DFT results

polar Pca2₁ phase of ZrO2 with 3.12 cat.% Sr and 3.12 cat.% Mo, zero external stress, random alloy modelled by one Zr30SrMoO64 SQS; r2SCAN+rVV10 (remark: not checked against measurements); ε∞ (mean): 5.13
hydroxylated m-ZrO2(-111), OH_br density = 4.5 nm⁻² (br = bridging), reaction O-H* + GaMe3 → O-GaMe2* + CH4 (first ligand exchange), cell cross-section 1.33 nm² parallel to the surface; transition-state theory on r2SCAN+rVV10 (remark: this method missed its lab check on barriers); decadic logarithm of the rate per available site in 1/s, from the gas phase over the barrier, at 1 Torr and 300 °C: 2.5; decadic logarithm of the rate per available site in 1/s, from the gas phase over the barrier, at 1 Torr and 400 °C: 1.9; lg(k/s⁻¹), adsorbed state → TS, at 100 °C: 0.8; lg(k/s⁻¹), adsorbed state → TS, at 200 °C: 3.2; lg(k/s⁻¹), adsorbed state → TS, at 300 °C: 4.9; lg(k/s⁻¹), adsorbed state → TS, at 400 °C: 6.0
interstitial nitrogen atom at the commensurate interface between tetragonal MoSi2(110) and the Ta-terminated (0001) surface of WC-type TaN, one solute atom per 0.71 nm², with TaN strained 2.8% and 2.5% to fit a 4:9 surface-cell match at 0.1° rotation; r2SCAN (remark: not checked against measurements; an idealized interface, with no sites tried inside the TaN); lowest segregation energy relative to an interstitial site in bulk MoSi2 (negative = favored): -4.48 eV
gas-phase ligand exchange Cu(P(CH3)3)(acac) + AlH3 → CuH(P(CH3)3) + AlH2(acac), acac: acetylacetonate; r2SCAN-D4//ωB97X-D3(BJ) (remark: not checked against measurements); 298 K reaction enthalpy: -134.6 kJ mol⁻¹